DFT results

Sn3O4 (P21/c)
functional: r²SCAN+rVV10
net spin moment: 0.0 μB/atom

GaTa4Te4Se4 (F-43m)
functional: r2SCAN
formation energy per atom: -0.7 eV/atom

Na3Cu2FeO6 (C2/m)
functional: r²SCAN+U with independent particles and r²SCAN+U's gap, where absorption reaches 1 per μm
remark: by direct transitions alone, 0.75 eV above the indirect gap
E(α = 1 μm⁻¹): 1.47 eV

MgCdZn2Te4 (I-42m)
functional: r²SCAN+rVV10
shear modulus G: 18 GPa
Young's modulus E: 47 GPa

Ho2Pd6Be (Fm-3m)
functional: r2SCAN
bulk modulus B: 144 GPa

Zn2SiO5 (Imm2)
functional: r2SCAN
bulk modulus B: 102 GPa

Ca3SnTe4 (P4/mmm)
functional: a model fitted to full electron-phonon transport (PBEsol, on bands fitted to HSE06's, with spin-orbit coupling)
p-type PF_max (averaged over directions, model fitted to full electron-phonon matrix elements): 13 μW/(cm K²)
optimal orientation-averaged n-type S²σ from a model fitted to full e-ph matrix elements: 6.8 μW/(cm K²)

Co21In2B6 (Fm-3m), (100) surface
functional: r2SCAN
vacuum work function: 4.4 eV